At the DFT (r2SCAN) level, Mn9Ag2Al5 (P4mm) shows a formation energy of -0.17 eV/atom.
At the DFT (r2SCAN) level, Ca₃ZnO₄ (No. 152) shows a formation energy of -2.79 eV/atom.